| formula | space group | case | method | result |
|---|---|---|---|---|
| orthorhombic ScPb2TaO6 | Pmm2, orthorhombic | -2% uniaxial strain along [001] | DFT-PBE | E_strain 1.295 meV/atom; uniaxial stress σ (positive in tension) -1.374 GPa |
| Ruddlesden-Popper Sr2TiO4 | I4/mmm | +1% biaxial strain in the (110) plane | PW91 | E_strain 2.186 meV/atom; ⟨σ_∥⟩ (tension positive) 2.512 GPa |